## Ba2BiAsO6 (Fm-3m)
PBEsol results
εs: 42.6

## Ta2Mn3Au (P63/mmc)
PBEsol results
mean atomic volume: 13.7 Å^3/atom